Computed values

1. GaAlAsSb [Pmm2], Zn substituting for Ga, 1 in 8: PBEsol length of lattice vector a 4.149 angstrom, unit cell dimension b 4.153 angstrom, cell length c 5.964 angstrom, doped-site bond distance d_avg, averaged over the 4 nearest neighbours 2.524 angstrom, volume change per atom -0.442 %
2. cotunnite (lead dichloride), (010) facet, 4.5 Å thick: r2SCAN EA 3.8 eV
3. Cd6SeS5 [Cm, monoclinic]: PBEsol longitudinal wave speed c_L in a polycrystal 4.063 km/s, v_t (polycrystal) 1.856 km/s, Debye temperature from elastic constants 212.3 K
4. Ru (elemental ruthenium), (0001) facet, 17.2 Å thick: WC DOS within ~0.2 eV of E_F 1.012 states/eV per atom